DFT results

tetragonal bismuthyl fluoride (BiOF) [P4mm] by PBE -> density 8.32 g/cm3, E_hull (compound itself excluded from the hull) 41 meV per atom, cohesive energy 4.03 eV atom⁻¹; vs expt.: BiOF (zavaritskite, P4/nmm): density 9 g/cm³ (measured specific gravity)
triclinic SrV2(P2O7)2 [P-1] by r2SCAN+U -> density 3.44 g/cm3, E_hull (compound itself excluded from the hull) -20 meV per atom